Simulation summary

- tetragonal ordered PbSe0.5Te0.5 [P4/mmm]: r2SCAN energy relative to the Imma ordering 13.71 meV atom⁻¹